Calculated properties

| compound | theory | remark | result |
|---|---|---|---|
| AlF$_3$(11$\bar{2}$0) (rhombohedral trifluoride structure)–Sn(100) interface | r2SCAN+rVV10 with HSE06 band edges | - | E$_c$ − E$_F$ at the interface 1.91 eV |
| cubic ZrN(100) on cubic ZnSe$_2$(100) | r2SCAN+rVV10 with HSE06 band edges | this method failed a lab check: a barrier's change between two metals on one substrate | E$_c$ − E$_F$ at the interface 1.66 eV; E$_F$ − E$_v$ at the interface 0.00 eV |